Simulation summary

Si4O5N2 on Si(001), Si dangling bond (backed by three Si, a centre of the Pb family) near the interface, 0.9 Å into the Si from interface 1, total charge 0, reaction: Si• + HF → Si-F + H by LC-ωPBE (remark: one path at one site in one model; a route with other bond changes is lower; the released atom ends up bonded, not free; an end point may not be fully relaxed; more than one step, with one saddle converged; the path dips below its start; not checked against measurements) -> forward barrier 1.15 eV
dangling bond on a Si atom back-bonded to three Si, near the interface between SiO2 and Si-strained Si0.75Ge0.25(001), 0.8 Å into the Si0.75Ge0.25 from interface 2, total charge 0, reaction: Si• + HF → Si-F + H by LC-ωPBE (remark: one path at one site in one model; the released atom ends up bonded, not free; not checked against measurements) -> forward barrier 1.29 eV
dangling bond of Si3≡C• type near the SiO2 interface with both polar faces of 4H-SiC (model 3), 0.8 Å into the 4H-SiC from interface 2, the C face, (000-1), of 4H-SiC against SiO2, total charge 0, reaction: C• + H2 → C-H + H by r²SCAN+rVV10 (remark: one path at one site in one model; the same calculation in HSE06 missed its lab check) -> forward barrier 0.06 eV, reverse barrier 0.18 eV, reaction energy (final less initial state) -0.12 eV
O vacancy near an interface of the HfO2/SiO2/Si(001) stack, 0.3 Å into the Si from interface 1, the upper (001) face of Si against SiO2, total charge 0, reaction: Si-Si + NH3 → Si-NH2 + H-Si by r2SCAN meta-GGA (remark: one path at one site in one model; not checked against measurements) -> forward barrier 3.81 eV, reverse barrier 1.34 eV, reaction energy (final less initial state) 2.47 eV
Si-centred dangling bond with O₂Si back-bonds near the interface of SiO2 grown on Si(110), 1.4 Å into the amorphous SiO2 from interface 1, total charge 0, reaction: Si-H + HF → Si-F + H2 by HSE06 hybrid DFT (remark: one path at one site in one model; not checked against measurements) -> forward barrier 1.55 eV
an N dangling bond (backed by two Si and one Ga) near the interface of Si3N4 on the polar faces of GaN, 1.3 Å into the amorphous Si3N4 from interface 1, the Ga face, (0001), of GaN against Si3N4, total charge 0, reaction: N• + H2 → N-H + H by r2SCAN meta-GGA (remark: one path at one site in one model; the start was held apart, and is no minimum; the H2 is bound to the site; the released atom ends up bonded, not free; a doubtful saddle; no saddle lies above both ends; not checked against measurements) -> forward barrier 0.00 eV
an O vacancy near the interface of amorphous HfO2 on amorphous InGaZn4O7, 0.2 Å into the amorphous HfO2 from interface 1, total charge +2, reaction: H in the O vacancy + H on a nearby anion → the vacancy + H2 by r2SCAN meta-GGA (remark: one path at one site in one model; not checked against measurements) -> forward barrier 0.93 eV, reverse barrier 1.17 eV, reaction energy (final less initial state) -0.24 eV
S vacancy near the interface of amorphous HfO2 on monolayer MoS2, 1.5 Å into the monolayer MoS2 from interface 1, total charge 0, reaction: the S vacancy + H2 → 2 H on its cations by HSE06+D3(BJ) (remark: one path at one site in one model; a lower spin state wasn't relaxed; not checked against measurements) -> forward barrier 0.32 eV, reverse barrier 1.00 eV
regular O atom near the a-Al2O3/a-InGaZn4O7 interface, 0.7 Å into the amorphous Al2O3 from interface 1, total charge +1, reaction: O-H → H on another O, sought towards the channel's middle by HISS (remark: one path at one site in one model; not checked against measurements) -> forward barrier 0.09 eV, reverse barrier 0.30 eV, reaction energy (final less initial state) -0.21 eV
(001) silicon with a Si2N2O overlayer, Si dangling bond (backed by three Si, a centre of the Pb family) near the interface, 0.8 Å into the Si from interface 1, total charge 0, reaction: Si-H → bare Si + H in a nearby bond by RPBE (remark: one path at one site in one model; more than one step, with one saddle converged; the same calculation in HSE06 missed its lab check) -> forward barrier 2.44 eV, reverse barrier 0.75 eV
missing O atom near the interface of amorphous HfO2 with amorphous In3GaZn2O8, 2.9 Å into the amorphous In3GaZn2O8 from interface 1, total charge +2, reaction: H in the O vacancy + H on a nearby anion → the vacancy + H2 by HSE06 hybrid DFT (remark: one path at one site in one model; not checked against measurements) -> forward barrier 0.81 eV, reverse barrier 0.50 eV, reaction energy (final less initial state) 0.32 eV
Si3≡Si• dangling bond near the Al2O3/Si(001) interface, 0.9 Å into the Si from interface 1, the upper (001) face of Si against Al2O3, total charge +1, reaction: Si-H + H in a bond of the channel → bare Si + H2 by HSE06 hybrid DFT (remark: one path at one site in one model; an end point may not be fully relaxed; more than one step, with one saddle converged; the path dips below its start; this method missed its lab check) -> forward barrier 0.40 eV
dangling bond on a Si atom with two Si-Ge bonds and one Si-Si bond near the interface of a HfO2/SiO2 gate stack on Si0.75Ge0.25(001) pseudomorphically strained to Si, 0.6 Å into the Si0.75Ge0.25 from interface 4, the lower (001) face of Si0.75Ge0.25 against SiO2, total charge 0, reaction: Si-H + H′2 → Si-H′ + HH′ by HISS (remark: one path at one site in one model; more than one step, with one saddle converged; the same calculation in HSE06 missed its lab check) -> forward barrier 3.18 eV, reverse barrier 3.18 eV
missing O atom near the interface of amorphous SiO2 with amorphous InGaZnO4, 3.3 Å into the amorphous InGaZnO4 from interface 1, total charge +2, reaction: H in the O vacancy + H on a nearby anion → the vacancy + H2 by HSE06 hybrid DFT (remark: one path at one site in one model; not checked against measurements) -> forward barrier 1.39 eV, reverse barrier 0.31 eV, reaction energy (final less initial state) 1.08 eV
an As dangling bond (backed by one Al, one Ga and one In) near the interface of Al2O3 on As-terminated In0.5Ga0.5As(001), 1.0 Å into the In0.5Ga0.5As from interface 2, the lower As-terminated (001) face of In0.5Ga0.5As against Al2O3, total charge 0, reaction: As• + NH3 → As-NH2 + H by HISS (remark: one path at one site in one model; the dangling bond's spin starts on another atom; the bonds that change differ from those named; the released atom ends up bonded, not free; not checked against measurements) -> forward barrier 1.15 eV, reverse barrier 1.54 eV, reaction energy (final less initial state) -0.39 eV
missing O atom near the interface of amorphous Al2O3 with amorphous InGaZnO4, 0.4 Å into the amorphous Al2O3 from interface 2, total charge 0, reaction: the O vacancy + H2 → 2 H on its cations by RPBE (remark: one path at one site in one model; the H2 is bound to the site; the start is hardly a minimum; not checked against measurements) -> forward barrier 0.05 eV, reaction energy (final less initial state) -1.04 eV